Computed values

crystal, space group, system, method, remark, surface formation energy [J/m2]
Ti5Pd3, P4/mmm, "(110) surface, 6.1 Å film", N12, doubtful: it includes the strain energy of another functional's geometry, 2.04
TaWMo2P4, P3m1, "(11-20) face, 8.1 Å thick", PET-OMat-S (machine-learned potential), -, 2.29
Ti2Nb3N5, C2/m, "(010) surface, 4.3 Å film", PBEsol, -, 1.42
RhCu5Al6, Cmmm, "(0 1 0) face, 12.6 Å thick", PBEsol, -, 1.25